Calculated properties

At the TM level, SnGe₂C₄Si (Aem2) (remark: doubtful: it includes the strain energy of another functional's geometry) shows an energy relative to the I4̄ ordering of 4.945 meV per atom.
At the GAM level, Ba₂TiRuO₆ (P4/mmm) (P4/mmm ordering, 67% unlike pairs) shows a near-Fermi-level density of states (DOS, window half-width ≈ 0.4 eV) of 0.427 states/eV per atom.